First-principles data

cubic gallium monoarsenide by Boltzmann equation in the hybrid HSE06 -> relative weight of the Wigner coherence term in κ_lat at room temperature (BTE with the HSE06 hybrid functional) 0.28 %, HSE06 Boltzmann-transport lattice thermal conductivity anisotropy (highest/lowest direction) at room temperature 1.00, HSE06 Boltzmann-transport lattice thermal conductivity κl along the poorest-conducting direction at room temperature 45.09 W/(m·K), phonon ⟨Γ/ω⟩ at room temperature (HSE06, BTE) 0.48 %, mean phonon thermal conductivity at room temperature from Boltzmann transport with the HSE06 hybrid functional 45.09 W/(m·K), HSE06 mean lattice thermal conductivity κ_lat at room temperature including boundary scattering in 20 nm grains 7.2 W/(m·K) [experimental value: thermal conductivity = 0.46 W/(cm K), or 46 W/(m K) (300 K)]
trigonal Pt2HfO6 (P-31m, #162) by r²SCAN -> calculated density 10.78 g/cm^3, E_compound − E_competing phases 69 meV atom⁻¹, cohesive energy 5.48 eV atom⁻¹
monoclinic iridium ditelluride (P2/m, #10) by vdW-DF-cx -> calculated density 10.36 g/cm^3, E_compound − E_competing phases 12 meV atom⁻¹, DOS at the Fermi level 0.41 per eV per atom [experimental value: IrTe2 (P-3m1): density = 10.3 g/cm³ (X-ray density)]
grumiplucite (Bi2HgS4) by r2SCAN+D4 -> calculated density 6.93 g/cm^3, E_compound − E_competing phases -13 meV atom⁻¹ [experimental value: density = 7.02 g/cm³ (grumiplucite, calculated from X-ray cell)]
Sr3Pb2Ti6SnO18 (Amm2) by r²SCAN -> E_form -3.0 eV atom⁻¹
tetragonal SrPb4Te5 (I4/mmm, #139) by r2SCAN+rVV10 -> incompressibility 43 GPa
monoclinic PtPo7O16 (C2/c, #15) by r²SCAN -> incompressibility 64 GPa
monoclinic lanthanum orthotantalate (P21/c, #14), temperature: 600 by Boltzmann equation in r2SCAN -> average phonon broadening relative to mode frequency at 600 K from the BTE with the r2SCAN functional 8.30 %
orthorhombic CsCuTe2SeS (P212121, #19) by HSE -> calculated energy gap 1.4 eV
tetragonal MgAg2SiPo4 (I-4, #82) by r²SCAN -> net spin moment 0.0 μ_B/atom
cubic BaCaAlTaO6 (F-43m, #216) by r²SCAN -> E_form -3.3 eV atom⁻¹
monoclinic Pd3P4S2 (P21/c, #14) by HSE06+D3 -> V/N 17 Å3/atom
monoclinic RbHgAlSe3 (P21/c, #14), temperature: 300 by r²SCAN -> phonon thermal conductivity along the c axis at room temperature from r2SCAN Boltzmann transport calculations 0.55 W/(m·K)
orthorhombic LaNb2O6 (Pnma, #62) by r²SCAN (remark: the magnetic order is undecided) -> maximum atomic magnetic moment μ_max 0.20 μB, magnetisation μ0M 0.00 T, absolute spin polarisation at the Fermi level 0.00 %, energy by which FM order is favored over the best competing order -6 meV per magnetic atom
monoclinic MgHBr (C2/m, #12) by r2SCAN+rVV10 -> E_form -0.9 eV atom⁻¹
Sc3Hf6Ir6PdPt2Bi3Sb6 (Imm2) by r²SCAN -> incompressibility 143 GPa